DFT results

Within DFT (r2SCAN), Pd2HfSn in P4/mmm is found to have a density of states at the Fermi energy including spin-orbit interaction of 0.23 per eV per atom.
Sr2BiNiO6 in P2_1/c was studied in r²SCAN+U, where its density of states at the Fermi energy including spin-orbit interaction equals 0.02 per eV per atom.
Zr2PtZn in Amm2 was studied in DFT (r2SCAN), where its density of states at the Fermi energy including spin-orbit interaction equals 0.82 per eV per atom and its atomization energy per atom with SOC equals 5.15 eV atom⁻¹.
Within DFT (r2SCAN), Hf2ZrAs in Cmcm is found to have a density of states at the Fermi energy including spin-orbit interaction of 0.57 per eV per atom.
Y3Pt2Au in P4/mmm was studied in DFT (r2SCAN), where its density of states at the Fermi energy including spin-orbit interaction equals 0.58 per eV per atom.
Na3Hg2 in P4_2/mnm was studied in DFT (r2SCAN), where its density of states at the Fermi energy including spin-orbit interaction equals 0.44 per eV per atom.
Ta4Nb5Rh in P4/mmm was studied in DFT (r2SCAN), where its density of states at the Fermi energy including spin-orbit interaction equals 1.11 per eV per atom and its atomization energy per atom with SOC equals 6.81 eV atom⁻¹.
AuSb2O6 in P2_1/c was studied in DFT (r2SCAN), where its density of states at the Fermi energy including spin-orbit interaction equals 0.11 per eV per atom.